{"formula": "monoclinic ordered CsI1.5Br0.5", "sg": "Cm, no. 8", "xc": "CAM-B3LYP", "bulk modulus B_0 [GPa]": 6}
{"formula": "monoclinic Au4Ag2Cd3", "sg": "C2/m, no. 12", "xc": "PET-OMAD-S (machine-learned potential)", "bulk modulus B_0 [GPa]": 112}
{"formula": "monoclinic ordered W0.25Mo0.75P1.5Sb0.25As0.25", "sg": "Cm, no. 8", "xc": "PET-OMAD-S (machine-learned potential)", "bulk modulus B_0 [GPa]": 168}
{"formula": "tetragonal Ba2AuSb", "sg": "P4/mmm, no. 123", "xc": "PBEsol", "bulk modulus B_0 [GPa]": 36}
{"formula": "orthorhombic Cu2Al4AsPSe4", "sg": "C222, no. 21", "xc": "BEEF-vdW", "bulk modulus B_0 [GPa]": 65}
{"formula": "monoclinic RbKScSbTe4", "sg": "P2/m, no. 10", "xc": "r2SCAN", "bulk modulus B_0 [GPa]": 31}
{"formula": "SnGe2SSe5", "sg": "Cm", "xc": "rev-vdW-DF2", "bulk modulus B_0 [GPa]": 35}
{"formula": "orthorhombic Ta3WAl12", "sg": "Immm, no. 71", "xc": "PET-OMAD-S (machine-learned potential)", "bulk modulus B_0 [GPa]": 133}
{"formula": "Ca3Pd2Au", "sg": "Cmmm", "xc": "PET-OMat-S (machine-learned potential)", "bulk modulus B_0 [GPa]": 52}
{"formula": "tetragonal Mn5B2Ge", "sg": "I4/mcm, no. 140", "xc": "PET-OMat-S (machine-learned potential)", "bulk modulus B_0 [GPa]": 175}
{"formula": "monoclinic Zr6N5O", "sg": "C2/m, no. 12", "xc": "PBEsol", "bulk modulus B_0 [GPa]": 254}
{"formula": "trigonal MgPb3Sn2Se6", "sg": "P3m1, no. 156", "xc": "PET-OMAD-S (machine-learned potential)", "bulk modulus B_0 [GPa]": 51}